[ωB97M-V//ωB97X-D3(BJ)] gaseous Si(allyl)H2, name: (allyl)dihydridosilicon (remark: not checked against measurements): first adiabatic ionization energy = 6.37 eV
[ωB97M-V//ωB97X-D3(BJ)] gaseous CrO2Et, name: ethyldioxochromium (remark: not checked against measurements): first adiabatic ionization energy = 9.15 eV
[B2GP-PLYP-D3(BJ)//ωB97X-D3(BJ)] gaseous GaH2(NMe2), name: (dimethylamido)dihydridogallium (remark: not checked against measurements): first adiabatic ionization energy = 7.90 eV
[r2SCAN-D4//ωB97X-D3(BJ)] gaseous C6H5Br, name: bromobenzene: first adiabatic ionization energy = 8.67 eV
[r2SCAN-D4//ωB97X-D3(BJ)] gaseous CI4, name: tetraiodomethane (remark: not checked against measurements): adiabatic ionisation energy to the rearranged cation = 8.72 eV, EA_v = 1.91 eV, adiabatic electron affinity = 2.63 eV, VDE (anion) = 2.54 eV
[ωB97M-V//ωB97X-D3(BJ)] gaseous SiH(CO), name: carbonylhydridosilicon (remark: not checked against measurements): first adiabatic ionization energy = 7.96 eV
[ωB97M-V//ωB97X-D3(BJ)] gaseous GeH(py), name: hydrido(pyridine)germanium (remark: not checked against measurements): first adiabatic ionization energy = 5.74 eV
[B2GP-PLYP-D3(BJ)//ωB97X-D3(BJ)] gaseous Cu(OMe)2, name: dimethoxocopper (remark: not checked against measurements; a ground state's spin is unsure): first adiabatic ionization energy = 8.16 eV
[ωB97M-V//ωB97X-D3(BJ)] gaseous IrOF4, name: tetrafluorooxoiridium (remark: not checked against measurements): first adiabatic ionization energy = 11.59 eV, adiabatic electron affinity = 4.64 eV, VDE (anion) = 5.19 eV
[r2SCAN-D4//ωB97X-D3(BJ)] gaseous Al(NEtMe)3, name: tris(ethylmethylamido)aluminium (remark: not checked against measurements): first adiabatic ionization energy = 7.05 eV
[PBE0-D3(BJ)//ωB97X-D3(BJ)] gaseous SiH4, name: silane (remark: not checked against measurements): adiabatic ionisation energy to the rearranged cation = 10.78 eV
[CCSD(T)//ωB97X-D3(BJ)] gaseous MoClBr4, name: tetrabromochloromolybdenum (remark: not checked against measurements; a ground state's spin is unsure): first adiabatic ionization energy = 8.81 eV
[CCSD(T)//ωB97X-D3(BJ)] gaseous PtOF, name: fluorooxoplatinum (remark: not checked against measurements; a ground state's spin is unsure; spin-contaminated): first adiabatic ionization energy = 10.84 eV
[PBE0-D3(BJ)//ωB97X-D3(BJ)] gaseous Fe(CO)3(OH2), name: aquatricarbonyliron (remark: not checked against measurements; a ground state's spin is unsure): first adiabatic ionization energy = 6.51 eV
[B2GP-PLYP-D3(BJ)//ωB97X-D3(BJ)] gaseous ZrOBr2, name: dibromooxozirconium (remark: not checked against measurements): first adiabatic ionization energy = 10.03 eV, EA_v = 1.92 eV, adiabatic electron affinity = 2.11 eV, VDE (anion) = 2.17 eV
[CCSD(T)//ωB97X-D3(BJ)] gaseous TiBr4, name: titanium tetrabromide (remark: not checked against measurements): first adiabatic ionization energy = 10.38 eV